formula; space group; system; functional; remark; result
SiC; P63mc; Nb on Si's site at the Si core of the basal 90° Shockley partial, 4H polytype, Burgers vector 1/3⟨1-100⟩, line along ⟨11-20⟩, glide plane (0001), core structure: glide set, with the double-period reconstruction, one defect per 12.3 Å of line; DFT (r2SCAN); this method missed its lab check in Si; "binding energy to the dislocation (positive if they attract, Fermi level 0.48 eV above the valence band) 1.06 eV; binding energy to the dislocation (positive if they attract, Fermi level 2.4 eV above the valence band) 1.68 eV"
monoclinic Ga2O3; -; vanadium-on-Ga substitution, charge 0, spin 1, on the Ga site with 6 O at a mean 2.00 Å, about Cs symmetry, nucleus: O with 2 Ga at 1.83 to 1.94 Å and 1 V at 1.98 Å, 1.98 Å from the atom with the most spin, mean of 2 alike; r2SCAN on HSE06 geometries; -; "quadrupole coupling eQVzz/h of ¹⁷O 4.01 MHz; net spin on the atom (in its Voronoi cell) 0.026 electrons"
hydroxylated α-cristobalite SiO2(101) (single silanols, 4.9 OH/nm²); -; "C atom (in C3H9O3Si; bonded to 3 H and Si; one of 2 alike) of the adsorbed product of the step O-SiMe3* + O3 → O-SiMe2(CH2-OOOH)* (earlier: SiMe3(NMe2) binds at O-H and loses NMe2 as HNMe2), surface coverage 0.61 nm⁻²"; PBEsol ΔSCF on r2SCAN+rVV10 geometries; "not checked against measurements; the product may have lower forms"; core-level C 1s binding-energy shift (relative to C bonded to 3 H and Si in gaseous SiMe3(NMe2)) -0.03 eV
short-circuited W(110)/ZrO2(001)/W(110) capacitor with a polar Pca2_1 film; -; 8 cation planes thick, bcc W strained to fit the film, abrupt single-domain model, polarization counted from cubic fluorite, with 1/2 H added for each outermost cation at its top interface; r2SCAN+rVV10; "not checked against measurements; such voltages were far off in lab checks, mostly with the wrong sign"; built-in voltage (top electron barrier minus bottom, at zero displacement field) -0.10 V
monoclinic HfO2; P21/c; Nb on Hf's site next to Si on Hf's site, net spin 1 μB at charge +2 and 0 μB at charge +1; HSE06 + one-dimensional multiphonon theory; "the same atoms are lower as another defect; the host also self-traps holes; such values missed their lab check badly, and real capture can be far faster"; "direct multiphonon capture cross-section at 300 K (hole capture at charge +1) 2.1e-19 cm²; direct multiphonon capture cross-section at 150 K (hole capture at charge +1) 5.3e-21 cm²; direct multiphonon capture cross-section at 450 K (hole capture at charge +1) 1.3e-18 cm²; direct multiphonon capture coefficient at 300 K (hole capture at charge +1) 1.4e-12 cm³/s; activation energy of the capture cross-section near 300 K (hole capture at charge +1) 0.13 eV"
anatase TiO2; I4_1/amd, tetragonal; Al-on-Ti substitution next to an Y-on-Ti substitution (Al_{Ti}–Y_{Ti}), q = 0; DFT (r2SCAN); such values missed their lab check, which had only other elements; "initial-state Ti 2p binding-energy shift from the perfect crystal (one atom 2.8 Å from the defect's centre) -0.51 eV; initial-state Ti 2p binding-energy shift from the perfect crystal (mean over 2 atoms 3.5 Å from the defect's centre) -0.08 eV"
bare Ir(111) substrate; -; ordered monolayer of the carboxylic acid C12H24O2 (R-COOH → RCOO* + ½ H2, R = undecyl), molecular coverage 5.24 nm⁻², 1 per periodic cell; optB88-vdW on rev-vdW-DF2 geometries; "this kind of calculation missed its lab check; such changes were mostly too negative; noisy by about 0.05 eV"; change in work function on coating -2.25 eV
a shorted capacitor of tetragonal (P4mm) PbTiO3 (001) on SrO-ended SrRuO3(001) and under SrO-ended SrMoO3(001); -; 17 cation planes thick, ending in TiO2, cubic perovskite SrRuO3 and cubic perovskite SrMoO3 strained to fit the film, abrupt single-domain model, polarized away from the top interface, planes counted from the interface that the polarization points away from; r2SCAN+rVV10; not checked against measurements; "mean cation Bader charge in cation plane 13 2.30 e; mean cation Bader charge in cation plane 14 1.43 e; mean cation Bader charge in cation plane 15 2.29 e; mean cation Bader charge in cation plane 16 1.43 e; mean cation Bader charge in cation plane 17 2.27 e"
amorphous ternary oxide containing indium and gallium in a mole ratio of 1 to 2; -; O atom (neighbours Ga at 1.93 Å (which has 5 O), Ga at 2.04 Å (5 O), In at 2.28 Å (6 O), In at 2.32 Å (6 O)), pristine, quenched model 4; HSE06 ΔSCF on r2SCAN geometries; "not checked against measurements; a learned potential made the glass"; core-level O 1s binding-energy shift (relative to its element's mean in the defect-free film) 0.39 eV
Al(C2H5)3(ads) → Al(C2H5)2(ads) + C2H5(ads) on Al3Ti(110) (Al termination, Cl precoverage 10.0 nm⁻²); -; slab area 1.4 × 10⁻¹⁴ cm² per cell; RPBE//rev-vdW-DF2; "the surface itself rearranges; the layer has a lower arrangement that the search missed; may include a further rebuilding of the surface; no saddle was found on the path; the reactant is unbound in this method, so this means little"; energy of the proposed path's top above the adsorbed reactant 0.43 eV
Ge-O bond breaking by HF(aq) in GeO2 modeled as a Ge(OH)3-OGe(OH)3 cluster; -; plus 4 explicit H2O, etchant conc. 1 M, proceeding associatively; B3LYP-D4/C-PCM; this method missed its lab check; Gibbs energy rise at 25 °C (between the two points that set ωB97M-V's barrier) 34.4 kJ/mol
hydrogenated amorphous silicon carbonitride (SiCN:H) with 21% H (modelled as Si46N32C26H28); -; reaction Si-C + H2 → Si-H + H-C of one molecule with one Si-C bond, at one 1.9 Å bond picked for a low product, with the attacked Si bonded to 2 N and 2 C, and the leaving C to 3 Si at angles of 110° and 117° to the bond; r2SCAN+rVV10; "the glass is a bond-switching model; this glass's gap and easiest reactions may be those of defects"; zero-point correction to the energy of the molecule beside the bond before it reacts (relative to the free gas and the empty glass) 0.19 eV
the reaction SiH3OC(CH3)(CHC(CH3)(O))* → acac* + SiH3* on Pt(111); -; acac: acetylacetonate; harmonic transition-state theory on r2SCAN+rVV10//rev-vdW-DF2; "the same calculation in rev-vdW-DF2 missed its lab check on barriers; a lower, chelated state may have been missed; the path may rise further; it probably has a faster way to split; only an estimate, as no saddle converged; further bonds break past the saddle"; "log10 of the forward rate constant in s⁻¹ (200 °C) 11.9; log10 of the forward rate constant in s⁻¹ (300 °C) 12.0; log10 of the forward rate constant in s⁻¹ (400 °C) 12.1"
fluorinated wurtzite ZnO(10-10) (F coverage 11.9 nm⁻²); -; "C atom (bonded to 3 H and Si; one of 2 alike) of intact adsorbed SiMe2(NMe2)2, surface coverage 0.75 nm⁻²"; PBEsol ΔSCF on r2SCAN+rVV10 geometries; "not checked against measurements; the surface is metastable, as it has a lower form; a bond of the surface opens"; core-level C 1s binding-energy shift (relative to C bonded to 3 H and Si in gaseous SiMe2(NMe2)2) 1.29 eV
the gas-phase abstraction MoH2(EtCp)2 + CH3 → MoH2(cyclo[C(CHCH3)CHCHCHCH])(EtCp) + CH4; -; -; ωB97M-V//ωB97X-D3(BJ); this method missed its lab check on transition metals' reaction enthalpies; "reaction enthalpy at 298 K -62.9 kJ/mol; Gibbs energy of reaction at 100 °C and 1 bar -63.4 kJ/mol; Gibbs energy of reaction at 200 °C and 1 bar -63.4 kJ/mol; Gibbs energy of reaction at 300 °C and 1 bar -63.2 kJ/mol; Gibbs energy of reaction at 400 °C and 1 bar -63.0 kJ/mol"
SiIOCH3* decomposition to CH3O* and SiI* over the Si-terminated (210) facet of HfSi (lattice parameters ordered b < c < a); -; -; r2SCAN+rVV10//rev-vdW-DF2; not checked against measurements; reaction energy (each species adsorbed separately) 0.12 eV
one carbon atom introduced into the amorphous Ta50Si20N30 structure; -; in a single cell, at the most stable site, nearest Ta atoms at 2.06, 2.09, 2.23, 2.31, 2.36, 2.44 Å, bare DFT energy without ZPE; DFT (r2SCAN); "not checked against measurements; a most stable site has a host atom moved to another place, and a lower one may have been missed; a learned potential made the glass"; solution energy at the most stable site (per atom, from diamond) -0.38 eV
amorphous ternary oxide containing gallium and zinc in a mole ratio of 1 to 5; -; "O atom (bonded to 2 Ga and 2 Zn; to 2 Ga and 1 Zn without the defect; 2.41 Å from the defect) at an O vacancy (charge +2; the missing O was bonded to 1 Ga and 3 Zn; nearest metals Ga at 2.0 Å, Zn at 2.1 Å, Zn at 2.6 Å, Zn at 2.7 Å and Ga at 3.2 Å)"; HSE06 on r2SCAN geometries; "such values missed their lab check; a learned potential made the glass"; quadrupole coupling C_Q of ¹⁷O -4.23 MHz
a-In–Ga–Zn–O with cation ratio In:Ga:Zn = 2:3:1; -; "In atom (bonded to 6 O; 3.06 Å from the defect) at interstitial H (charge +1; as a hydroxyl; nearest metals Ga at 2.5 Å, Zn at 2.6 Å, Zn at 2.8 Å, In at 2.9 Å and In at 2.9 Å)"; LAK on r2SCAN geometries; "such values missed their lab check, which had only other elements; a learned potential made the glass"; quadrupole coupling C_Q of ¹¹⁵In 257 MHz
amorphous In-Zn oxide (In:Zn = 5:1); -; O atom (bonded to 4 In at 2.13 to 2.23 Å) (the lower in coupling of 2 such), defect-free, quenched sample 3; r2SCAN with semicore states; "such values missed their lab check; a learned potential made the glass; the sign means little, as η is near 1"; quadrupole coupling C_Q of ¹⁷O -1.78 MHz
NbC; Fm-3m, cubic; Sb diffusing by the vacancy mechanism, occupying the C lattice site, associated with a missing C atom; optB86b-vdW on r2SCAN geometries; the same calculation in r2SCAN missed its lab check; activation energy of diffusion at a fixed vacancy concentration 3.18 eV
amorphous ternary oxide containing gallium and zinc in a mole ratio of 2 to 1; -; "O atom (bonded to 3 Ga; 3.33 Å from the defect) at an O vacancy (charge +2; the missing O was bonded to 2 Ga and 2 Zn; nearest metals Ga at 2.1 Å, Zn at 2.2 Å, Ga at 2.4 Å, Ga at 3.5 Å and Zn at 3.5 Å)"; DFT (r2SCAN); "not checked against measurements; a learned potential made the glass; includes a lasting rearrangement of the glass; without the cell's charged background, about 0.2 eV higher per unit of positive charge; with the core hole its sign may differ"; "initial-state O 1s binding-energy shift (relative to its element's mean in the defect-free film) 0.78 eV; initial-state O 1s binding-energy shift (relative to the same atom without the defect) 0.62 eV"
O(2×2)/Ru(0001) (θ = 0.25 ML, hcp hollow); -; reaction Ti(NMe2)4 → Ti(NMe2)3* + NMe2* (dissociative adsorption), slab model with a 1.01 nm² lateral cell; rev-vdW-DF2//r2SCAN+rVV10; "r2SCAN+rVV10 missed its lab check on barriers; a higher saddle may lie on the way; crowded by its periodic images; other bonds change too; the saddle covers only a later part of the step; the saddle covers only part of the step"; reverse barrier 0.17 eV
an O vacancy with added N near the interface of Si4O5N2 on Si(001); -; 0.3 Å into the amorphous Si4O5N2 from interface 1; HISS; "one site in one model; not checked against measurements"; "binding energy (positive if bound) relative to a free N atom (charge 0 before and after) 4.83 eV; binding energy (positive if bound) relative to a free N atom (Fermi level at the VBM of Si) 4.87 eV; binding energy (positive if bound) relative to a free N atom (Fermi level at mid-gap of Si) 5.21 eV; binding energy (positive if bound) relative to a free N atom (Fermi level at the CBM of Si) 5.91 eV"
Si52N56H16 model of Si-rich a-SiN:H with 13% hydrogen content; -; reaction Si-N + HCl → Si-Cl + H-N of one molecule with one Si-N bond, at one 1.78 Å bond picked for a low transition state, with the attacked Si bonded to 3 N and 1 Si, and the leaving N to 3 Si at angles of 103° and 113° to the bond, in the product; r2SCAN+rVV10; "the glass is a bond-switching model; the attacked bond doesn't fully break"; "Bader charge of the attacked Si 2.64 e; Bader charge of the leaving N -2.02 e; Bader charge of the molecule's Cl -0.76 e; Bader charge of the transferred H 0.46 e"
wurtzite AlN; P63mc; Hf on Al's site next to Zr on Al's site, charge -1, spin 1/2, about Cs symmetry; hybrid DFT (HSE06); -; "net spin on all the Al atoms 0.22 electrons; net spin on all the Hf atoms 0.20 electrons; net spin on all the N atoms 0.28 electrons; net spin on all the Zr atoms 0.30 electrons"
a-In–Ga–Zn–O with cation ratio In:Ga:Zn = 2:1:3; -; "In atom (bonded to 6 O; 3.58 Å from the defect) at an O vacancy (charge 0; the missing O was bonded to 3 In and 1 Zn; nearest metals In at 1.7 Å, Zn at 1.9 Å, In at 2.5 Å, In at 2.6 Å and In at 3.2 Å)"; DFT (r2SCAN); "not checked against measurements; a learned potential made the glass; includes a lasting rearrangement of the glass; with the core hole its sign may differ"; "initial-state In 1s binding-energy shift (relative to its element's mean in the defect-free film) -0.35 eV; initial-state In 1s binding-energy shift (relative to the same atom without the defect) 0.03 eV"
reaction Rh(C2H4)2(Cp)* → Rh(C2H4)2* + (Cp)* on Rh(111) precovered with 3.8 NH per nm²; -; slab area 1.57 × 10⁻¹⁴ cm² per cell; r2SCAN+rVV10//rev-vdW-DF2; "the same calculation in rev-vdW-DF2 missed its lab check on clean surfaces' barriers; the energy of spin polarization is rev-vdW-DF2's; any barrier to entering the layer is left out; only an estimate, as no saddle converged; the slab's lower magnetic state isn't used"; energy of the transition state relative to the gas-phase reactant -0.24 eV
diffusion of the pair of substitutional P and a vacancy on Co sites along the Σ5 (310)[001] symmetric tilt grain boundary in fluorite CoSi2; -; -; DFT (PBEsol); "not checked against measurements; the defect's lowest form includes an antisite, and might come apart; a path might leave an antisite behind; a lower path may exist"; "migration barrier (along [001]) 4.15 eV; migration barrier (along [1-30]) 4.82 eV; migration barrier in the easiest direction minus the bulk's 1.94 eV; migration barrier in the easiest direction minus the bulk's, plus the segregation energy -0.54 eV"
GaAlAs2 (P-4m2) at a substitutional Se doping level of 1.4×10²¹/cm³ (6.25% of As positions); -; non-SOC calculation, ordered alloy host at its undoped r2SCAN lattice constants, periodic neutral impurity array; DFT (r2SCAN); "the same calculation in HSE06 missed its lab check; the sampled k-points may miss some valleys"; "Fermi level above the valence band edge 1.997 eV; rise of the absorption edge 0.501 eV; optical effective mass of the electrons 0.376 m_e; unscreened plasma energy 2.24 eV"
a-Al2O3-coated a-InGaZn4O7; -; "Zn atom (bonded to 3 O at 2.00 to 2.05 Å and 1 Zn at 2.78 Å; 1.7 Å from the defect's centre; 1.4 Å into the amorphous InGaZn4O7 from the interface) at an O vacancy (charge 0; 2.2 Å into the amorphous InGaZn4O7 from the interface) in a stack"; PBEsol ΔSCF on HSE06 geometries; "atoms' shifts narrowly missed their lab check; one small model of the interface"; "core-level Zn 2p binding-energy shift (relative to the mean line inside the amorphous InGaZn4O7 without the defect) 0.44 eV; initial-state part of the Zn 2p shift (relative to the mean line inside the amorphous InGaZn4O7 without the defect) 0.93 eV; final-state (screening) part of the Zn 2p shift (relative to the mean line inside the amorphous InGaZn4O7 without the defect) -0.49 eV"
Si0.5Ge0.5(100)-(2×1):H, one H per dimer atom, with an added O areal density of 13.1 nm⁻²; -; recoil ejection of SiO2(OH)2 from the surface, kick along the outward normal to the group SiO2(OH)2 as a whole with ligands that it shared with its neighbours, which has 1 O-Ge and 1 O-Si bonds to the surface and whose Si lies 1.80 Å below the highest atom, 1.22 nm² cell at 0 K; r2SCAN molecular dynamics; not checked against measurements; "outward kinetic energy left to the SiO(OH)2 once it has escaped (estimated after a recoil of 13.92 eV) 1.08 eV; outward kinetic energy left to the SiO(OH)2 once it has escaped (estimated after a recoil of 14.69 eV) 1.47 eV"